Ti6PtGe2 (P-62m) was studied in DFT (PBEsol), where its formation energy per atom equals -0.66 eV per atom.

Within DFT (r2SCAN), AgBO2 (C2/c) is found to have a formation energy per atom of -1.63 eV per atom.

WCl3Br (Immm) was studied in r²SCAN+rVV10, where its formation energy per atom equals -1.04 eV per atom.

CsLiTeBr4Cl2 (C2) was studied in BLYP+D3(BJ), where its formation energy per atom equals -1.43 eV per atom.

Within PET-MAD-S 1.6 (machine-learned potential), Nb2WCN2 (P-6m2) is found to have a formation energy per atom of -0.75 eV per atom.

Within DFT (PBEsol), Cd6Zn6S9Te2Se (P31m) is found to have a formation energy per atom of -0.61 eV per atom.

InAlSbAs (P3m1) was studied in DFT (r2SCAN), where its formation energy per atom equals -0.35 eV per atom.

Within mBEEF, hafnium ruthenium silicide (HfRuSi) (Pnma) (remark: doubtful: it includes the strain energy of another functional's geometry) is found to have a formation energy per atom of -0.92 eV per atom.

intermetallic BaNi3Zn2 (P6/mmm) was studied in DFT (LDA) (remark: doubtful: it includes the strain energy of another functional's geometry), where its formation energy per atom equals -0.11 eV per atom.

Within TM, GaAl4P4As (Cm) (remark: doubtful: it includes the strain energy of another functional's geometry) is found to have a formation energy per atom of -0.47 eV per atom.

In3Ga5Al2As2Sb8 (Pm) was studied in PET-OMat-S+D3(BJ) (machine-learned potential), where its formation energy per atom equals -0.07 eV per atom.

Within DFT (PBEsol), nickel zinc arsenide (NiZnAs) (P4/nmm) is found to have a formation energy per atom of -0.25 eV per atom.

Within MACE-MPA-0 (machine-learned potential), intermetallic ScPtNiGa (P-6m2) is found to have a formation energy per atom of -0.82 eV per atom.

Within DFT (r2SCAN), lead tin sulfide (Pb3SnS4) (C2/m) is found to have a formation energy per atom of -0.62 eV per atom.

tantalum tungsten sulfide (TaWS4) (Pmma) was studied in HSE06+D3(BJ), where its formation energy per atom equals -1.13 eV per atom.

IrCo2Ni2Al5 (P4mm) was studied in MS-B86bl (remark: doubtful: it includes the strain energy of another functional's geometry), where its formation energy per atom equals -0.73 eV per atom.

Within DFT (r2SCAN), intermetallic Ti2TaMo2 (R-3m) is found to have a formation energy per atom of -0.14 eV per atom.

Within PBEsol+D3(BJ), Sn4S5 (I4/m) (remark: doubtful: it includes the strain energy of another functional's geometry) is found to have a formation energy per atom of -0.55 eV per atom.

cadmium zinc sulfide (CdZn3S4) (Cm) was studied in DFT (LDA) (remark: doubtful: it includes the strain energy of another functional's geometry), where its formation energy per atom equals -0.83 eV per atom.

SnPtS2Te2 (Pm) was studied in r²SCAN+D3(BJ), where its formation energy per atom equals -0.36 eV per atom.

A sheet of NiV2F12 (P-1) (1 layer) was studied in hybrid DFT (HSE06) (remark: doubtful: it includes the strain energy of another functional's geometry), where its formation energy per atom equals -2.72 eV per atom.

ruthenium chromium phosphide (RuCrP2) (Pmc21) was studied in hybrid DFT (HSE06) (remark: doubtful: it includes the strain energy of another functional's geometry), where its formation energy per atom equals -0.38 eV per atom.

intermetallic Nb6Mo5Al (Immm) was studied in DFT (r2SCAN), where its formation energy per atom equals -0.17 eV per atom.

cesium rubidium lithium antimonide (Cs3RbLi2Sb2) (Pm) was studied in vdW-DF-C09 (remark: doubtful: it includes the strain energy of another functional's geometry), where its formation energy per atom equals -0.62 eV per atom.